Formula; Space group; System; Theory; Remark; Result; experimental value
CrAsTe; P213, cubic; -; DFT (PBEsol); -; "maximum site-projected spin moment 2.873 μ_B; Poisson's ratio (Hill) 0.249; longitudinal wave velocity of the polycrystalline aggregate 4.816 km/s; transverse sound velocity v_t of the polycrystalline aggregate 2.783 km/s; θ_D from the mean sound velocity 335.7 K"; -
KRhF6 (11-20); R-3m, rhombohedral; 7.5 Å thick layer; DFT (r2SCAN); -; maximum site-projected spin moment 1.270 μ_B; -
CsCrP2S7; C2, monoclinic; -; SOGGA; -; maximum site-projected spin moment 2.802 μ_B; -
CsV2S2O; P4/mmm; -; HSE12s; -; maximum site-projected spin moment 1.916 μ_B; -
IrNiO4; P2/c, monoclinic; -; hybrid DFT (HSE06); -; maximum site-projected spin moment 1.463 μ_B; -
1T-PtS2; P-3m1; V substituting for Pt, 16.7% V; GAM; -; maximum site-projected spin moment 1.626 μ_B; -
Co3Se4O10Cl2; C2/m; -; DFT (PBEsol); -; maximum site-projected spin moment 2.512 μ_B; -
magnesium monosulfide; Pmmn, orthorhombic; point defect Bi_Mg (site 2 of 2), site fraction 1/24; TASK; doubtful: the result may have an error that comes from the set-up or the analysis; maximum site-projected spin moment 0.404 μ_B; -
SrNi4O8; R-3m, rhombohedral; -; HLE16; -; maximum site-projected spin moment 1.523 μ_B; -
In3Al3P5Sb; Cm, monoclinic; point defect V_P⁰ (site 1 of 5), simulation box of 36 atoms; HISS; -; maximum site-projected spin moment 0.206 μ_B; -
double perovskite Ca2CoWO6; -; -; LDA+U; -; maximum site-projected spin moment 2.702 μ_B; -
tetragonal strontium tungsten oxide; -; point defect Lu_Sr, 25% Lu substitution; MS-PBEl; doubtful: differences from other cells or methods may come from unequal k-meshes, smearings or other settings; maximum site-projected spin moment 0.545 μ_B; -
Na2MnSiO4; Pc; -; DFT (PBEsol); -; maximum site-projected spin moment 4.036 μ_B; -
Cs2TlTiBr6; I4/mmm, tetragonal; -; r2SCAN-L; -; maximum site-projected spin moment 0.872 μ_B; -
Cu2SnSiF12; P-1, triclinic; -; B3PW91; -; maximum site-projected spin moment 0.860 μ_B; -
melilite-type Sr2CuSi2O7; -; -; r2SCAN+D4; -; maximum site-projected spin moment 0.708 μ_B; -
K4HClBr2; P2/m; S substituting for Cl, 1 in 4; HISS; doubtful: differences from other cells or methods may come from unequal k-meshes, smearings or other settings; maximum site-projected spin moment 0.856 μ_B; -
TaMoCo5Al; Amm2; neutral Co-on-Mo antisite, 32-atom cell; hybrid DFT (HSE06); -; maximum site-projected spin moment 2.212 μ_B; -
NaAg2InCl6; R3, rhombohedral; point defect Cd_In, 25% Cd substitution; MS1; -; maximum site-projected spin moment 0.131 μ_B; -
Fe3Co2Ni; P3m1, trigonal; -; DFT (PBEsol); not the ground state; "maximum site-projected spin moment 2.158 μ_B; transverse sound velocity v_t of the polycrystalline aggregate 3.516 km/s; θ_D from the mean sound velocity 531.5 K"; -
zircon-type hafnium(IV) silicate; -; point defect W_Si, site fraction 1/8; hybrid DFT (HSE06); doubtful: two programs disagree under PBEsol; maximum site-projected spin moment 0.862 μ_B; -
alpha-PbCl2-type manganous fluoride; -; -; N12; not the ground state; maximum site-projected spin moment 4.562 μ_B; MnF2 (rutile, P42/mnm): ordered moment 5 μB (for Mn)
GeNO2; Pm, monoclinic; point defect V_N⁰ (site 1 of 2), simulation box of 32 atoms; DFT-LDA; doubtful: differences from other cells or methods may come from unequal k-meshes, smearings or other settings; maximum site-projected spin moment 1.046 μ_B; -
MgCoF4; Cmmm, orthorhombic; point defect O_F (next to 1 Co and 2 Mg), biaxial ε_∥ = +1% on (001) ≡ {001}_tet, 12.5% O; DFT (PBEsol); doubtful: the result may have an error that comes from the set-up or the analysis; maximum site-projected spin moment 2.623 μ_B; -
MnCr2Se4; Fd-3m, cubic; -; PBEsol+U; -; maximum site-projected spin moment 4.474 μ_B; -
CsMnInCl6 (11-20); P312, trigonal; 9.8 Å thick layer; r2SCAN+rVV10; -; maximum site-projected spin moment 4.574 μ_B; -
4H-carborundum; -; point defect Re_Si (site 1 of 2), site fraction 1/16; DFT (r2SCAN); doubtful; maximum site-projected spin moment 0.533 μ_B; -
Heusler FeCo2Ga; -; -; DFT (r2SCAN); -; maximum site-projected spin moment 2.962 μ_B; -
V2Se3; P-1; (010) surface, 13.2 Å film; HSEsol; not the ground state; maximum site-projected spin moment 2.341 μ_B; -
ZrCl2I2; P2/c; neutral Cu interstitial, 30-atom cell; r2SCAN+D3(BJ)-ATM; -; maximum site-projected spin moment 0.242 μ_B; -
Mg2VI6; P-31m, trigonal; -; rVV10; -; maximum site-projected spin moment 2.720 μ_B; -
tetragonal PbTiO3; P4mm; V substituting for Ti, 8.33% V; DFT (r2SCAN); doubtful: differences from other cells or methods may come from unequal k-meshes, smearings or other settings; maximum site-projected spin moment 0.749 μ_B; -